BaLa<sub>2</sub>ZnO<sub>5</sub> [I4/mcm, no. 140] was studied in py-sc-fermi, on r2SCAN's energies with HSE06's band edges (remark: or less), where its log10 of the free holes per cm³ at 700 K equals 12.6.
Within py-sc-fermi, on r2SCAN's energies with HSE06's band edges, Al<sub>2</sub>MoO<sub>6</sub> [P4<sub>2</sub>/mnm, no. 136] (remark: perhaps far too low) is found to have a log10 of the free holes per cm³ at 700 K of 5.8.
Within py-sc-fermi, on r2SCAN's energies and band edges, MgGeAs2 [I-42d] (put: acceptor, on: cation, density: 19, kelvin: 700, level: r2scan) is found to have a log10 of the free holes per cm³ at 700 K of 16.8 and a Fermi level at 700 K, above the valence-band top of 0.35 eV.
Within the equilibrium of acceptors and holes (r2SCAN, with HSE06's dopant levels and band edges), ordered Mg<sub>0.5</sub>Hg<sub>0.5</sub>O [R-3m, no. 166] (put: acceptor, on: anion, density: 19, kelvin: 700, level: hse06) is found to have a log10 of the free holes per cm³ at 700 K of 8.2 and a Fermi level at 700 K, above the valence-band top of 1.77 eV.
Within py-sc-fermi, on r2SCAN's energies with HSE06's band edges, cubic In<sub>2</sub>Ge<sub>2</sub>O<sub>7</sub> (remark: perhaps far too low) is found to have a log10 of the free holes per cm³ at 700 K of 4.6.